Simulation summary

r²SCAN predicts that the (100) surface of TlCuF3 (I4/mcm) (5.9 Å film) has a surface energy of 0.33 J/m2.
HSE06 gives the (010) surface of Ga4BNP4 (Cm) (3.6 Å film) a surface energy of 0.44 J/m2.
r²SCAN gives a MoV3(0 0 1) slab (Cmcm) (film 6.4 angstroms in thickness) a surface energy of 2.78 J/m2.
PBEsol predicts that the (001) surface of NiAuSn4 (P21/c) (13.2 Å film) has a surface energy of 0.43 J/m2.
r2SCAN+D3(BJ)+SOC predicts that a HfSc3C2S2(11-20) slab (P3m1) (film 8.5 angstroms in thickness) (remark: doubtful: it includes the strain energy of another functional's geometry) has a surface energy of 2.28 J/m2.
PET-OMat-S (machine-learned potential) predicts that the (001) surface of Y3Cu4Si2 (C2/m) (23.0 Å film) (remark: doubtful: the cells may differ in a second way, such as a distortion that only some of them made, so their differences needn't come from the stated change) has a surface energy of 1.08 J/m2.
PBEsol gives an AgRh2Sr6(11-20) slab (P-31m) (film 14.7 angstroms in thickness) a surface energy of 0.63 J/m2.
PBEsol gives the (010) surface of VS (Pnma) (9.5 Å film) a surface energy of 1.34 J/m2.
PET-OMat-S (machine-learned potential) gives a Ga10NiLa2(1 0 1) slab (I4/mmm) (film 12.7 angstroms in thickness) a surface energy of 0.76 J/m2.
r²SCAN predicts that the (110) surface of CaIr2Sn2 (P4/nmm) (6.5 Å film) has a surface energy of 1.14 J/m2.
PBEsol predicts that a PtRb2H6(1 1 0) slab (Fm-3m) (film 8.9 angstroms in thickness) has a surface energy of 0.20 J/m2.
PBEsol gives the (110) surface of half-Heusler ErNiSb (F-43m) (6.6 Å film) a surface energy of 1.31 J/m2.